First-principles data

reactant complex (RC) for the ligand-exchange reaction Ga(C$_{2}$H$_{5}$)$_{2}$(CH$_{3}$) + Al(CH$_{3}$)$_{3}$ → Ga(C$_{2}$H$_{5}$)(CH$_{3}$)$_{2}$ + Al(C$_{2}$H$_{5}$)(CH$_{3}$)$_{2}$ in the gas phase, spin multiplicity 1; ωB97X-D3(BJ); scissile Ga–C bond distance: 1.98 Å; Mayer bond order (MBO) of the Ga–C bond cleaved during the reaction: 1.06; scissile Al–C bond distance: 2.13 Å; Mayer bond order (MBO) of the Al–C bond cleaved during the reaction: 0.59; Ga–C distance (bond formed in the reaction): 2.18 Å; MBO of the Ga–C bond that forms in the reaction: 0.56
the reactant complex of the gas-phase ligand exchange Ga(C2H5)(CH3)2 + Zn(C2H5)2 → Ga(C2H5)2(CH3) + Zn(C2H5)(CH3), singlet; ωB97X-D3(BJ); scissile Ga–C bond distance: 2.00 Å; Mayer bond order (MBO) of the Ga–C bond cleaved during the reaction: 0.98; scissile Zn–C bond distance: 2.01 Å; Mayer bond order (MBO) of the Zn–C bond cleaved during the reaction: 0.84; Ga–C distance (bond formed in the reaction): 2.57 Å; MBO of the Ga–C bond that forms in the reaction: 0.15